- an O vacancy holding one H in amorphous Sn-Zn oxide (Sn:Zn = 1:1), charge 0, with H bonded to Zn at 1.67 Å, Sn at 2.03 Å, and 2.61 Å from the nearest O: DFT-r2SCAN (remark: a learned potential made the glass) QB(H) -0.45 e